First-principles data

lanthanum copper telluride LaCuTe<sub>2</sub> [P2<sub>1</sub>/c] | r²SCAN | V/N: 28.4 Å³/atom
half-Heusler yttrium platinum bismuth | r2SCAN+rVV10 | volumetric mass density: 11.01 g cm⁻³ | signed distance to the hull of all other phases (positive above): -161 meV/atom | cohesive energy per atom: 5.49 eV/atom | DOS at E<sub>F</sub>: 0.01 per eV per atom
Mg-Au compound Mg<sub>3</sub>Au [P6<sub>3</sub>/mmc], (21-30) surface plane | r²SCAN | surface energy γ: 0.98 J/m²
manganese nickel antimonide Mn<sub>4</sub>Ni<sub>5</sub>Sb<sub>4</sub> [P-4m2] | r²SCAN | formation enthalpy: -0.32 eV/atom